First-principles data

1. B–O bond breaking by OH⁻(aq) in the B(OH)₂-OSi(OH)₃ cluster model of borosilicate glass, no further explicit waters, etchant at 1 mol/L, associative path: DLPNO-CCSD(T)/CBS//B3LYP-D4 plus ωB97M-V/SMD solvation (remark: this method missed its lab check; the change with temperature is unreliable; with so few waters the barrier may be far off) log10(k_Eyring/s⁻¹) per bond at 80 °C with 1 mol/L etchant 4.7
2. hydroxylated m-ZrO₂(1̄11) (4.5 bridging OH nm⁻²), reaction O-H* + Sn(NMe2)4 → O-Sn(NMe2)3* + HNMe2 (first ligand exchange), 1.33 nm² cell: HSE06-D3(BJ)//r2SCAN+rVV10 (remark: not checked against measurements) overall reaction energy ΔE (isolated reactants → isolated products) -2.09 eV, overall reaction energy at the most favourable site found (isolated reactants → isolated products) -2.98 eV, net energy change for adsorption plus surface reaction, starting from separated reactants and excluding product desorption -2.49 eV, E_des of the gas-phase product 0.41 eV